Calculated properties

compound & system & functional & remark & dissociation energy D_0 [eV] \\
\hline
reaction WCl$_{5}$(NiPr$_{2}$)⁺(g) → WCl$_{4}$(NiPr$_{2}$)(g) + Cl⁺(g) & - & ωB97M-V//ωB97X-D3(BJ) & not checked against measurements; the ion is at best metastable & 6.10 \\
gas-phase dissociation YCl3(NMe3)⁺ (in loosely held pieces) → YCl3 + NMe3⁺ & - & ωB97M-V//ωB97X-D3(BJ) & not checked against measurements & 0.48 \\
gas-phase dissociation Te(NEtMe)2⁺ → Te(NEtMe)⁺ + NEtMe & - & ωB97M-V//ωB97X-D3(BJ) & not checked against measurements; a ground state's spin is unsure; spin-contaminated; the ion is at best metastable & 2.11 \\
gas-phase dissociation Ga(dmae)⁺ → Ga + dmae⁺ (rearranged) & dmae: 2-dimethylaminoethoxo & ωB97M-V//ωB97X-D3(BJ) & not checked against measurements & 1.49 \\